First-principles data

Calculations on FeHfO9RuSr3 [P3m1] with HSE06 hybrid DFT yield a largest single-site spin moment (m_max) of 1.990 Bohr magnetons.
Calculations on SrNi2ZnF8 [Cmmm] with r²SCAN+rVV10 yield a largest single-site spin moment (m_max) of 1.758 Bohr magnetons.